First-principles data

rev-vdW-DF2 predicts that a cadmium-for-germanium substitution in GeS2 (P42/nmc) (1 in 8) (remark: doubtful) has a substitution energy of 1.53 eV.
HSE06 gives BaSi4O9 (P-6c2) a theoretical widest band gap in the vicinity of the Fermi level of 6.190 eV and a theoretical occupied-unoccupied gap of 6.190 eV.
SevenNet-l3i5 (machine-learned potential) predicts that the (110) W5Ir4Ni surface (P4/mmm) (3.9 Å film) has a γ_surf of 2.35 J/m^2.
LDA gives FePO4 (C2221) (remark: not the ground state) a theoretical widest band gap in the vicinity of the Fermi level of 1.315 eV and a theoretical occupied-unoccupied gap of 1.315 eV.
LDA gives V substituting for Ta in AlB2-type TaB2 (P6/mmm) (1 in 8) (remark: doubtful: it includes the strain energy of another functional's geometry) a substitution energy of -0.14 eV.
HSE06 predicts that the (100) MgAl2GeN4 surface (I-42m) (6.8 Å film) has a theoretical E_g of 0.56 eV.
r2SCAN predicts that a titanium-for-vanadium substitution (site 2 of 3) in V5Al (C2/m) (1 in 20) has a density of states within about 0.4 eV of the Fermi energy of 1.017 states/eV per atom.
MS-B86bl gives the (0001) V2WMo2 surface (R-3m) (13.3 Å film) a density of states within about 0.2 eV of the Fermi energy of 0.712 states/eV per atom.
r2SCAN+SOC predicts that a neutral Au-on-Y antisite in Mg3Y3Au2Ga (P-62m) (27-atom cell) has a density of states within about 0.4 eV of the Fermi energy of 0.568 states/eV per atom.
r2SCAN gives a copper-for-nickel substitution in RuCo2NiAl4 (C2) (1 in 4) (remark: doubtful: the cells may be in different spin or electronic states, so their differences needn't come from the stated change) a spin polarization near the Fermi level of 18.17 %, a total spin moment per cell of 3.274 Bohr magnetons and a maximum atom-resolved spin moment of 0.821 Bohr magnetons.
r2SCAN predicts that a sodium-for-niobium substitution in ilmenite-type LiNbO3 (1 in 8) has a total spin moment per cell of 4 Bohr magnetons and a maximum atom-resolved spin moment of 0.820 Bohr magnetons.
r2SCAN+rVV10 gives a neutral selenium vacancy in CrSeBr (P3m1) (27-atom cell) a total spin moment per cell of 29 Bohr magnetons and a maximum atom-resolved spin moment of 3.442 Bohr magnetons.
MACE-MPA-0 (machine-learned potential) predicts that the (10-10) Y6MnAs2 surface (P-62m) (20.2 Å film) has a γ_surf of 0.75 J/m^2.
WC gives the (11-20) Ca2NiCu surface (R3m) (8.1 Å film) a γ_surf of 1.11 J/m^2.
r2SCAN+rVV10 predicts that In2NP (P3m1) has a theoretical occupied-unoccupied gap of 0.000 eV.
LDA gives the (100) InGa2As2Sb surface (I-4m2) (4.2 Å film) an E_vac − E_VBM of 4.94 eV.
r2SCAN+D3(BJ)-ATM gives the (11-20) surface of CdS (R3m) (4.1 Å film) a γ_surf of 0.48 J/m^2.
r2SCAN gives a bismuth-for-arsenic substitution in Cu3AsSSe3 (Cm) (1 in 4) a substitution energy of -0.07 eV.
PBEsol predicts that a neutral Y-on-Ag antisite in YAg (Pm-3m) (32-atom cell) has a density of states within about 0.4 eV of the Fermi energy of 0.976 states/eV per atom.
HSE06 predicts that the (001) Ta3W2C5 surface (Immm) (15.5 Å film) has a density of states within about 0.2 eV of the Fermi energy of 0.298 states/eV per atom.
PBEsol gives a gallium-for-silicon substitution (site 2 of 3) in β′-Mg9Si5 (1 in 10) a density of states within about 0.4 eV of the Fermi energy of 0.215 states/eV per atom.
PBEsol gives Y4RuIr2 (R-3m) a density of states within about 0.2 eV of the Fermi energy of 0.476 states/eV per atom, a Voigt–Reuss–Hill shear modulus of 39.90 GPa, an E_VRH of 106.5 GPa, an elastic constant C11 of 157.5 GPa, an elastic constant C12 of 80.10 GPa and an elastic constant C13 of 87.49 GPa.
PBEsol predicts that a neutral La-on-Co antisite in LaRuCoB2 (I-4m2) (25-atom cell) has a density of states within about 0.4 eV of the Fermi energy of 0.462 states/eV per atom.
vdW-DF3-opt1 gives a neutral O vacancy in Hf4O (Pm-3m) (40-atom cell) a density of states within about 0.4 eV of the Fermi energy of 0.844 states/eV per atom.